Simulation summary

Formula & Symmetry & System & Theory & Result \\
\hline
HfTiGe2Se8 & I-4 & - & HSE06 & density of electronic states g(E) within roughly 0.4 eV on either side of the Fermi level 0.154 states/eV per atom \\
Mg5Sc4 & I4/mmm & substitutional In impurity at the Mg site (next to 8 Mg and 4 Sc), with 20% indium & OFR2 & density of electronic states g(E) within roughly 0.4 eV on either side of the Fermi level 0.880 states/eV per atom \\
LaRh2Si2N & I4/mmm & substitutional P impurity at the N site, sublattice concentration 1/5 & r2SCAN+rVV10 & density of electronic states g(E) within roughly 0.4 eV on either side of the Fermi level 0.367 states/eV per atom \\
Ba3Sr3Ca8 & P-1 & neutral Ba-on-Ca antisite (next to 4 Ba, 6 Ca and 2 Sr), 28-atom cell & HSE06 & density of electronic states g(E) within roughly 0.4 eV on either side of the Fermi level 1.046 states/eV per atom \\
HfZr2TaSe8 & C2/m & - & rVV10 & density of electronic states g(E) within roughly 0.4 eV on either side of the Fermi level 0.329 states/eV per atom \\
Ti3Mo4RuN8 & Cm & neutral N vacancy (site 3 of 8), 32-site supercell & PBEsol & density of electronic states g(E) within roughly 0.4 eV on either side of the Fermi level 0.420 states/eV per atom \\
Sr2Au4AgZn3 & C222 & substitutional Ni impurity at the Zn site (5-fold site), sublattice concentration 1/9 & r2SCAN+rVV10 & density of electronic states g(E) within roughly 0.4 eV on either side of the Fermi level 0.398 states/eV per atom \\
Sc2AgGa & Fm-3m & neutral Sc vacancy, 32-site supercell & r2SCAN+rVV10 & density of electronic states g(E) within roughly 0.4 eV on either side of the Fermi level 0.667 states/eV per atom \\
Cr3Si-type V3Ge & - & - & PBEsol & density of electronic states g(E) within roughly 0.4 eV on either side of the Fermi level 1.289 states/eV per atom \\
TiMo11 & C2/m & - & r2SCAN+SOC & density of electronic states g(E) within roughly 0.4 eV on either side of the Fermi level 0.530 states/eV per atom \\
Heusler HfCo2Al & - & neutral Hf vacancy, 32-site supercell & r2SCAN & density of electronic states g(E) within roughly 0.4 eV on either side of the Fermi level 0.611 states/eV per atom; spin polarisation in the vicinity of the Fermi level 5.31 %; net spin magnetic moment per cell 9.987 μ_B; largest atomic spin magnetic moment 1.005 μ_B \\
MgAuBiTe3 & P21/m & substitutional Na impurity at the Mg site, sublattice concentration 1/4 & r2SCAN & density of electronic states g(E) within roughly 0.4 eV on either side of the Fermi level 0.089 states/eV per atom \\
Mg5In4Ga & P4/mmm & - & LDA & density of electronic states g(E) within roughly 0.4 eV on either side of the Fermi level 0.374 states/eV per atom \\
Al2AsSb & Cm & neutral Al vacancy (next to 2 Al, 4 As and 2 Sb), 32-atom cell & OFR2 & density of electronic states g(E) within roughly 0.4 eV on either side of the Fermi level 0.367 states/eV per atom \\
Mg2Cu3Ge & R-3m & neutral Ge vacancy, 24-site supercell & PBEsol & density of electronic states g(E) within roughly 0.4 eV on either side of the Fermi level 0.328 states/eV per atom \\
AuSbTe & C2/m & - & MS0 & density of electronic states g(E) within roughly 0.4 eV on either side of the Fermi level 0.424 states/eV per atom \\